- zinc-blende BP [#216]: B3LYP calculated largest Eg near the Fermi energy 2.693 eV, calculated gap between the highest occupied and lowest unoccupied levels 2.693 eV [experimental value: band gap 2.0 eV (298 K)]
- ordered Hf0.8Zr0.2Se2 [#12], 2D form, 1-layer: LAK electron affinity χ 4.88 eV
- WMoN2 [P3m1], (11-20) surface, 5.8 Å film: r²SCAN+rVV10 surface formation energy 1.65 J/m2
- BaSr3Ag8As8 [I4/mmm]: DFT (PBE) calculated electronic band gap 0.00 eV
- ordered Ga0.5Al1.5S3 [#146]: DFT (PBE) lattice parameter a 6.107 angstrom, c-axis length 16.54 angstrom
- Sc2AlGaSiO8 [#8]: PBEsol0 calculated electronic band gap 6.13 eV
- CoWP [#62], Re_W center, 1 in every 8 substituted: r2SCAN meta-GGA electronic density of states near the Fermi level (within about 0.4 eV) 0.564 states/eV per atom
- ordered PbSe0.25Te0.75 [#166]: DFT-LDA lattice parameter a 4.458 angstrom, c-axis length 43.63 angstrom
- CdHgSSe [#160], (11-20) surface, film 8.6 angstroms in thickness: SevenNet-0 (machine-learned potential) surface formation energy 0.20 J/m2
- Rb2N2O3SeS2 [Pm]: DFT (PBEsol) (remark: doubtful: the cell and its end members may not have kept one structure) mixing energy relative to Rb2N2O3S3 and Rb2N2O3Se3 in the Pm structure 20.43 meV atom⁻¹
- Ti4S4TeSe3, 2D form: DFT (PBEsol) (remark: doubtful: the cell and its end members may not have kept one structure) ΔE_mix vs. isostructural 2D TiSSe and 2D TiSTe -1.042 meV atom⁻¹
- V2TaNbO8 [#44]: DFT (PBEsol) ρ_calc 6.442 g cm⁻³, mean distance to the closest neighbouring atom 1.964 angstrom, lattice parameter a 6.624 angstrom, lattice parameter b 6.629 angstrom, c-axis length 5.914 angstrom, average distance from Nb to its 6 nearest neighbors 1.997 angstrom
- lacunar spinel Mo4GaS8 [#216], (001) surface, film 14.7 angstroms in thickness: DFT (PBE) E_vac − EF 5.05 eV
- rhombohedral perovskite LaAlO3, Hf_La center, 1 in every 8 substituted: DFT (PBEsol) substitution energy E_sub 4.10 eV
- alpha-NaS [P-62m], (10-10) surface, 4.4 Å film: PBE0@PBE ionization potential 4.46 eV
- alpha-AuTi3 [Pm-3m], (111) surface, 7.0 Å film: DFT (PBE) E_vac − EF 4.25 eV
- C [#69], B_C center, 1 in every 64 substituted: r²SCAN+rVV10 calculated gap between the highest occupied and lowest unoccupied levels 0.000 eV
- BAlSbAs [#1], neutral V_Al center (site 3 of 4), 48 atoms/cell: DFT (PBEsol) calculated gap between the highest occupied and lowest unoccupied levels 0.000 eV
- WS2 [#194], 2D form, number of layers: 4: HSE06@PBE calculated direct band gap 2.381 eV [experimental value: bulk WS2 (P63/mmc): smallest direct gap 2.0 eV (300 K, A exciton transition energy, exciton binding not added)]
- Pd2Si [P31m], neutral Si-on-Pd antisite (4-fold site), 27-atom cell, Pd-rich: DFT (PBEsol) (remark: doubtful: it includes the strain energy of another functional's geometry) ΔEf 4.87 eV
- BeF2 [P6222]: DFT (PBEsol) formation energy from the elements -3.26 eV atom⁻¹ [experimental value: BeF2 (phase not stated): formation enthalpy -1051.9 kJ/mol (298 K)]
- ordered Hf0.25Ti0.75O2 [#121]: MS2 (remark: doubtful: it includes the strain energy of another functional's geometry) mixing energy relative to HfO2 and TiO2 in the P42/nmc structure -9.876 meV atom⁻¹
- Hf2TaC3 [I4/mmm], (001) surface, 13.6 Å film: DFT (PBEsol) electronic density of states near the Fermi level (within about 0.2 eV) 0.184 states/eV per atom
- NbMoSe4 [#187], neutral V_Se center (next to 3 Mo), 24-atom host supercell, chemical potentials taken from the elemental phases: PBE+D3(BJ) ΔEf 3.41 eV